r2SCAN meta-GGA predicts that Ba deposited on ZnO(0001) has an interface energy of -3.01 J/m².